{"formula": "Ba8ZnGe2", "sg": "C2/m", "xc": "r2SCAN meta-GGA", "d_NN(Ba–Ge) [angstrom]": 3.29, "d_NN(Ba–Zn) [angstrom]": 3.46}
{"formula": "Ca2PtAu", "sg": "P2_1/m", "xc": "r2SCAN meta-GGA", "d_NN(Pt–Au) [angstrom]": 2.81, "d_NN(Ca–Pt) [angstrom]": 3.02}
{"formula": "La2IrSi3", "sg": "P6/mmm", "xc": "r2SCAN meta-GGA", "d_NN(Ir–Si) [angstrom]": 2.38, "d_NN(La–Si) [angstrom]": 3.24}
{"formula": "NbVAl6", "sg": "P4/mmm", "xc": "r2SCAN meta-GGA", "shortest Al–Al distance [angstrom]": 2.68, "d_NN(Nb–Al) [angstrom]": 2.68, "d_NN(V–Al) [angstrom]": 2.68}
{"formula": "BaHf(PO4)2", "sg": "C2/m", "xc": "r2SCAN meta-GGA", "d_NN(P–O) [angstrom]": 1.51, "d_NN(Hf–O) [angstrom]": 2.02, "d_NN(Ba–O) [angstrom]": 2.83}
{"formula": "Ti3Nb3Ge2Si", "sg": "P-62m", "xc": "r2SCAN meta-GGA", "d_NN(Ti–Si) [angstrom]": 2.48, "d_NN(Ti–Ge) [angstrom]": 2.61, "d_NN(Nb–Ge) [angstrom]": 2.74}
{"formula": "C36 Laves phase MgNi2", "xc": "r2SCAN meta-GGA", "shortest Ni–Ni distance [angstrom]": 2.34, "d_NN(Mg–Ni) [angstrom]": 2.79}
{"formula": "C9H16O5", "sg": "P2_1", "xc": "r²SCAN+rVV10", "d_NN(H–O) [angstrom]": 0.98, "d_NN(C–H) [angstrom]": 1.09, "d_NN(C–O) [angstrom]": 1.41}